L12 Mn3Ge (space group Pm-3m), Sn substituting for Mn, 1 in 24 by r2SCAN+rVV10 (remark: doubtful) → total spin moment per cell 68.22 Bohr magnetons
HfZrTaS6 (space group Cm, no. 8), two-dimensional (2D) nanosheet, 2L by LDA → work function 5.5 eV